First-principles data

| Compound | Space group | Functional | Calculated electronic band gap [eV] |
|---|---|---|---|
| ordered Sn₀.₅Si₀.₅O₂ | #141 | DFT-r2SCAN | 3.2 |
| FeAlGe | I4mm | DFT-r2SCAN | 0.0 |
| W₇AlLiSi₁₃N₂₈ | #146 | DFT-HSE06 | 2.9 |
| Si₁₁As₄ | #216 | r²SCANh | 1.1 |